DFT results

ZnAl2 [Immm] / PBEsol / computed band gap: 0.00 eV
(010)-oriented PdAuSn8 surface [C222], 17.3-Å-thick slab / PBEsol / surface energy: 0.48 J/m2
TiCrO4 [Cmmm] / WC / net moment: 0.33 μB/atom
GaAl2As3 [I-4m2], (100) surface, 8.0 Å film / r2SCAN+D3(BJ) / ionization energy: 5.53 eV
(010)-oriented GeSi4C surface [Imm2], 5.5-Å-thick slab / PBEsol / density of states within about 0.2 eV of the Fermi level: 0.324 states/eV per atom
malayaite (CaSnSiO5), Ge substitutional on Si (GeSi), site fraction 1/4 / WC / computed widest gap near the Fermi level: 3.106 eV / computed gap between filled and empty levels: 3.106 eV
TiPd2Te4Se2 [P3m1] / PBE (remark: doubtful: it includes the strain energy of another functional's geometry) / energy of formation: -0.38 eV/atom
PdNiGe [P4/nmm] / PBEsol / density of states within about 0.4 eV of the Fermi level: 0.205 states/eV per atom
Cs2SnI6 [Fm-3m] / PBE (remark: doubtful: it includes the strain energy of another functional's geometry) / energy of formation: -1.04 eV/atom
Ta2NbN3 [P-6] / PBEsol / lattice constant a: 5.184 Å / lattice constant c: 2.895 Å
lead selenide, (110) surface slab, ca. 15 Å thick, outermost lead exchanged for germanium / LAK / electron affinity: 4.95 eV
NaCuO [I4/mmm], neutral missing Cu atom (VCu), 36-atom host supercell / PBE+D3(BJ) / computed widest gap near the Fermi level: 1.425 eV / computed gap between filled and empty levels: 0.000 eV
BiSbSe3, two-dimensional structure / PBE / mean distance to the nearest neighbour: 2.851 Å / height between the outermost atoms: 6.969 Å / lattice constant a: 7.153 Å / lattice constant b: 12.39 Å / mean distance from Se to its 3 nearest neighbours: 2.913 Å
Ge2Sb2Te5 [Cm], (010) surface, 12.0 Å film / r2SCAN / ionization energy: 4.64 eV
Y2Sc3AlN6 [Pmmm] / PBE / mean distance from Al to its 6 nearest neighbours: 2.266 Å
Ga8Se5TeS2, two-dimensional structure / PBEsol / hole mass (harmonic mean over directions): 0.244 m_e / energy of mixing from Ga8Se5S3 and Ga8Se5Te3 as such sheets: 3.878 meV/atom
WMoTe4 [P-6m2], neutral antisite Te on the W sublattice (TeW), 24-atom host supercell / rev-vdW-DF2 (remark: doubtful) / net spin moment of the cell: 0.222 μB / largest spin moment on one atom: 0.094 μB
(11-20)-oriented Ti2CO surface [R-3m], 4.5-Å-thick slab / RPBE / work function: 2.83 eV
Sr2ZrSnO6 [P4/mbm] / r2SCAN / computed smallest direct gap: 3.723 eV
BaIn2SiGe [I4mm] / PBEsol / energy of formation: -0.28 eV/atom
Cd6S5Se [P3m1], neutral missing Cd atom (VCd) (site 6 of 6), 36-atom cell, chemical potentials of the pure elements / WC (remark: doubtful: it includes the strain energy of another functional's geometry) / defect formation energy: 3.12 eV
WMo3N4 [P-6m2], neutral H interstitial, 32-atom cell / vdW-DF-C09 / density of states within about 0.4 eV of the Fermi level: 0.401 states/eV per atom
(11-20)-oriented LiVOS surface [R3m], 5.9-Å-thick slab / PBEsol (remark: doubtful: the cells may differ in a second way, such as a distortion that only some of them made, so their differences needn't come from the stated change) / mean distance to the nearest neighbour: 1.954 Å / distance between the film's outermost nuclei: 5.698 Å / shortest distance between two atoms: 1.782 Å
NaH4N3C3O4 [P-1] / RPBE+D3 (remark: doubtful: it includes the strain energy of another functional's geometry) / energy of formation: -0.84 eV/atom